First-principles data

[r2SCAN on r2SCAN+rVV10 geometries] unsupported 6-cation-layer Hf₀.₅Zr₀.₅O₂ (001) slab cleaved from the tetragonal P42/nmc phase, orientation referred to a 3.6 Å × 3.6 Å × 5.2 Å cell, cation planes alternately Hf and Zr, 2 surface O replaced 1:1 with NH per 26 Å² on each face (remark: not checked against measurements): energy of the crystal that it was cut from relative to the bulk monoclinic (P21/c) phase = 113.7 meV per cation
[r2SCAN+rVV10] a free-standing (110) film of 6 cation layers cut from tetragonal (P42/nmc) ZrO2, indexed on a 3.6 × 3.6 × 5.2 Å cell, with 1 H2O taken up on each face per 26 Å² cell (remark: not checked against measurements): energy of the crystal that it was cut from relative to the bulk monoclinic (P21/c) phase = 60.9 meV per cation
[LDA on r2SCAN+rVV10 geometries] rhombohedral HfO₂ (111) slab model (space group R3, No. 146, 5 cation layers, no substrate), indexed on a 5.1 × 5.1 × 5.1 Å cell, 1×2 cell, with 1 × (O²⁻ added on the positive face and O²⁻ taken off on the negative face) per 88 Å² cell, faces named by its polarization as cut (remark: not checked against measurements): energy of the crystal that it was cut from relative to the bulk monoclinic (P21/c) phase = 182.9 meV per cation